Formula, Symmetry, Method, Electron effective mass [m0]
CeInSe2, R-3m, r2SCAN+rVV10, 13.00
BaHo2ZnO5, Pnma, r2SCAN, 0.95
CrMo2S4, C2/c, HSE06, 2.70
CrWF6, R-3, r2SCAN+U, 2.50
InAsO3, R3m, r2SCAN, 0.50
TlNdMo2O8, P4/nnc, r2SCAN, 1.60
Ba2InUS6, P21/c, r2SCAN+rVV10, 1.90
KYZnSe3, Cmcm, r2SCAN+rVV10, 0.60
C14H13IN2PdS, P-1, r2SCAN+rVV10, 16.00
LiLa4AuO8, Cmmm, r2SCAN, 1.30
Rb4CuF7, C2/m, r2SCAN, 3.40
Ca4Hf4O11, Pm, r2SCAN, 0.85